Simulation summary

NiCs₂O₃ (space group C2/c) by r²SCAN+U → magnetization M 0.33 μB/atom
BaCrTeO6 (space group C2) by r²SCAN+U → density 5.16 g/cm^3, E_hull (compound itself excluded from the hull) 19 meV atom⁻¹
Ta₄Ag₃O₁₂ (space group Im3̄) by DFT (r2SCAN) → cell volume per atom 12.4 Å^3/atom
MgSr₂H₆ (space group P3̄m1), no spin by DFT (r2SCAN) → cell volume per atom 12.1 Å^3/atom
CoNa₂F₆ (space group P3̄1m) by r²SCAN+U → density 3.35 g/cm^3, E_hull (compound itself excluded from the hull) 30 meV atom⁻¹
beryllium tungstate (space group F4̄3m) by DFT (r2SCAN) → shear modulus μ 31 GPa, E-modulus 82 GPa
lanthanum sulfide bromide (space group P2₁/c) by r²SCAN+D4 → formation energy from the elements -2.46 eV atom⁻¹
Ti₂ZrO₂ (space group Cmmm) by DFT (r2SCAN) → bulk modulus B 197 GPa